Q: What does HSE06 on r2SCAN+rVV10 geometries give for a substrate-free Hf0.5Zr0.5O2 film with a thickness of 8 cation layers, cut parallel to the (101) plane of the polar Pca21 crystal (clean slab, biaxial strain of -3%, polar axis along c, alternating Hf/Zr layers) (remark: not checked against measurements)?
A: The energy of the equally strained crystal that it was cut from relative to the bulk monoclinic (P21/c) phase without strain is 144.8 meV per cation.

Q: What does r2SCAN on r2SCAN+rVV10 geometries give for a c-ZrO2 (111) slab in vacuum (Fm-3m, 5 cation layers) (under +3% in-plane biaxial strain, no adsorbates, symmetry fixed) (remark: not checked against measurements)?
A: The energy of the equally strained crystal that it was cut from relative to the bulk monoclinic (P21/c) phase without strain is 214.6 meV per cation.